vdW-DF2 gives 2H-WTe<sub>2</sub> [P6<sub>3</sub>/mmc] a direction-averaged hole mass m<sub>h</sub> (harmonic mean) of 1.186 m0.
DFT (PBE) predicts that the (11-20) surface of Al2NP [P3m1] (3.5 Å film) has an IP of 5.69 eV.
DFT (PBEsol) gives CoAgSi<sub>4</sub> (11-20) [R-3m] (3.8 Å thick layer) a work function φ of 4.80 eV.
hybrid DFT (HSE06) predicts that RuNiSi<sub>2</sub> (100) [Pmn2<sub>1</sub>] (6.0 Å thick layer) (remark: doubtful) has a work function φ of 4.82 eV.
PBE0@PBE predicts that β-Ga<sub>2</sub>O<sub>3</sub> (100) (6.1 Å thick layer) has a theoretical VBM–CBM gap of 4.48 eV. Measurements on bulk Ga2O3 (β, C2/m) find an optical gap of 4.7 eV (single crystal, (100) face, UV transmission).
DFT (r2SCAN) predicts that the (010) surface of HfZrSe4 [P21/m] (7.9 Å film) has a mean nearest-neighbor separation of 2.552 angstrom, a film thickness measured between the outermost atomic centers of 7.071 angstrom and a smallest interatomic separation of 2.479 angstrom.
PBE+D3(BJ) predicts that CdMgCl4 [C2/m] has a compression modulus of 23 GPa.
DFT (r2SCAN) predicts that a neutral F self-interstitial (F<sub>i</sub>) in CdPtF<sub>6</sub> [R-3] (relative to the pure elements, supercell of 32 atoms) (remark: doubtful: it includes the strain energy of another functional's geometry) has a formation energy E<sub>f</sub> of 0.50 eV.
DFT (PBEsol) gives substitutional Ga on the Si site (Ga<sub>Si</sub>) in wurtzite SiGe (12.5% Ga substitution) a theoretical energy separation between the highest filled and lowest empty states of 0.000 eV.
RPBE+D3 gives CdSn<sub>5</sub>O<sub>6</sub> [Pmm2] (remark: doubtful) a density of states within about 0.4 eV of the Fermi energy of 0.125 states/eV per atom.
HSE06@PBE predicts that WMoSeTe<sub>3</sub> [C2/m] has a theoretical VBM–CBM gap of 1.13 eV.
DFT-LDA gives a slab model of the (110) surface of ScRu (film thickness ~9 Å) a theoretical VBM–CBM gap of 0.00 eV.
DFT (r2SCAN) predicts that substitutional W on the Nb site (W<sub>Nb</sub>) (site 1 of 2) in Nb<sub>4</sub>TiN<sub>5</sub> [I4/mmm] (on 1 of 20 sublattice sites) has an a-axis lattice constant of 3.077 angstrom, a lattice constant c of 22.15 angstrom, an average nearest-neighbor distance at the 6-coordinate dopant site of 2.202 angstrom and a relative change in volume per atom of -0.229 %.
DFT-LDA predicts that Zn<sub>2</sub>CdHgSe<sub>4</sub> [P-42m] has a cell volume per atom of 24.3 Å³/atom.
DFT (PBE) predicts that a neutral O-site vacancy (V<sub>O</sub>) (site 3 of 4) in Hf<sub>4</sub>SnGeSi<sub>2</sub>O<sub>16</sub> [P-4m2] (cell size N<sub>atoms</sub> = 24) has a maximum displacement of a host atom from its unrelaxed position of 0.493 angstrom.
DFT (PBEsol) predicts that WC [Cmcm] has a formation energy per atom of 0.32 eV per atom. As measured, WC (P-6m2) has a formation enthalpy of -38 kJ/mol (298 K).
DFT (PBEsol) predicts that neutral antisite P on the Ga sublattice (P<sub>Ga</sub>) in GaAlP<sub>2</sub> [Pmn2<sub>1</sub>] (+1.5% biaxial strain in the (001) plane, 32-atom supercell) has a mean radial shift ⟨Δr⟩ of the defect's first neighbours (negative if inward) of 0.038 angstrom and a maximum displacement of a host atom from its unrelaxed position of 0.065 angstrom.
DFT-LDA predicts that a sheet of CrOBr [Pmmn] (2 layers) has a cleavage energy E<sub>cl</sub> of 0.16 J/m2.
DFT (PBEsol) gives B27 TiSi (001) (7.4 Å thick layer) a mean nearest-neighbor separation of 2.441 angstrom, a film thickness measured between the outermost atomic centers of 6.567 angstrom and a smallest interatomic separation of 2.354 angstrom.
DFT (PBEsol) gives ZrTe<sub>2</sub> [P-3m1] a density of states within about 0.2 eV of the Fermi energy of 0.344 states/eV per atom and a Fermi velocity averaged over the Fermi surface of 5.508 10⁵ m/s.
PBE+D3(BJ) predicts that substitutional zinc on the aluminum site (ZnAl) (site 2 of 2) in InGaAl2N4 [I-4] (1 in every 8 substituted) (remark: doubtful) has a total spin magnetic moment of the cell of 0.388 μB and a largest single-site spin moment (m<sub>max</sub>) of 0.087 μB.
DFT (PBEsol) predicts that TiPtGe<sub>2</sub> (100) [Pmn2<sub>1</sub>] (3.7 Å thick layer) has an IP of 4.26 eV.
PET-OMat-S (machine-learned potential) gives Mn<sub>2</sub>SiGe [P2<sub>1</sub>] a lowest zone-centre optic mode frequency (negative when imaginary) of 137.4 cm⁻¹.
PET-OMAD-S (machine-learned potential) predicts that a neutral Al-on-Cu antisite in Cu2Al3 [P-1] (35-atom cell, Cu-rich) has a formation energy E<sub>f</sub> of 0.87 eV.
WC gives Ta<sub>2</sub>NbN<sub>3</sub> [Pmc2<sub>1</sub>] a density of states within about 0.4 eV of the Fermi energy of 0.125 states/eV per atom.
DFT (PBE) predicts that Sc<sub>2</sub>CuAg [Fm-3m] has a cell volume per atom of 18.8 Å³/atom.
revPBE gives Ge substituting for Ga (site 1 of 5) in Ga5AlPAs5 [Pm] (1 in 10) (remark: doubtful: it includes the strain energy of another functional's geometry) a substitution energy of 1.13 eV.
rev-vdW-DF2 gives substitutional Ir on the Pt site (Ir<sub>Pt</sub>) in BaPtSi<sub>3</sub> [I4mm] (on 1 of 5 sublattice sites) a density of states within about 0.4 eV of the Fermi energy of 0.308 states/eV per atom.
hybrid DFT (HSE06) predicts that cubic SrTiO<sub>3</sub> has a theoretical max. energy gap near E<sub>F</sub> of 3.264 eV and a theoretical energy separation between the highest filled and lowest empty states of 3.264 eV. In experiments on it, the band gap is 3.2 eV (cubic perovskite).
DFT-LDA gives a sheet of WMoO6 [Pm] (2 layers) (remark: doubtful) an electron affinity χ of 7.32 eV.
HSE06@PBE gives HfGeO<sub>4</sub> (010) [Cmmm] (13.4 Å thick layer) an IP of 8.70 eV.
RPBE predicts that cubic NbC (001) (4.5 Å thick layer) (remark: doubtful: it includes the strain energy of another functional's geometry) has a surface formation energy of 1.34 J/m2. Experimentally, NbC (Fm-3m) has a mean surface energy of 2.35 J/m².